Calculated properties

[HSE06 on r²SCAN geometries] low-density amorphous structure of InGaZnO4 at 4.75 grams per cubic centimetre, In atom (bonded to 5 O and 1 H; to 6 O without the defect; 2.13 Å from the defect) at an O vacancy holding two H (charge 0; as two H on metals; the missing O was bonded to 2 In, 1 Ga and 1 Zn; nearest metals In at 2.0 Å, Ga at 2.3 Å, In at 2.5 Å, Zn at 2.5 Å and Zn at 3.4 Å) (remark: such values missed their lab check, which had only other elements; a learned potential made the glass): quadrupole coupling C_Q of ¹¹⁵In = 228 MHz